Calculated properties

| Compound | Symmetry | Case | Functional | Remark | Result |
|---|---|---|---|---|---|
| cubic Rb3Bi | Fm-3m | (110) surface, 15.8 Å film | MS-PBEl | - | computed electronic band gap 0.2 eV |
| cubic In₅Sr | F4̄3m | Ag substituting for In (Ag_In) (6-fold site), 1/20 substitution | DFT (r2SCAN) | doubtful | ΔE_sub 0.0 eV |